Calculated properties

Within r2SCAN + SOC + Boltzmann transport, D022 HfGa$_3$ (space group I4/mmm) (remark: the same calculation in r2SCAN missed its lab check) is found to have an electrical resistivity due to phonon scattering at 373 K, current along a of 14.4 μΩ·cm, an electrical resistivity due to phonon scattering at 373 K, current along c of 16.0 μΩ·cm and a directionally averaged electron-phonon resistivity at 373 K of 14.9 μΩ·cm.
Within PBEsol + Boltzmann transport, SrCu$_2$Si$_2$ (space group I4/mmm) (remark: the same calculation in r2SCAN missed its lab check) is found to have an electrical resistivity due to phonon scattering at 373 K, current along a of 14.5 μΩ·cm, an electrical resistivity due to phonon scattering at 373 K, current along c of 9.45 μΩ·cm and a directionally averaged electron-phonon resistivity at 373 K of 12.3 μΩ·cm.
Within r2SCAN + Boltzmann transport, Al$_8$Mo$_3$ (space group C2/m) (remark: this method missed its lab check; it has a gap in HSE06, so may be no metal) is found to have a phonon-limited resistivity at 373 K, xx component, along a of 214 μΩ·cm, an intrinsic (phonon) resistivity ρ$_{yy}$ along b at 373 K of 447 μΩ·cm, a zz component of the phonon-limited resistivity tensor at 373 K of 210 μΩ·cm, an off-diagonal xz component of the phonon-limited resistivity tensor at 373 K of -51.9 μΩ·cm and a directionally averaged electron-phonon resistivity at 373 K of 245 μΩ·cm.
Within r2SCAN + Boltzmann transport, hcp Zn is found to have an electrical resistivity due to phonon scattering at 373 K, current along a of 8.40 μΩ·cm, an electrical resistivity due to phonon scattering at 373 K, current along c of 10.7 μΩ·cm and a directionally averaged electron-phonon resistivity at 373 K of 9.05 μΩ·cm.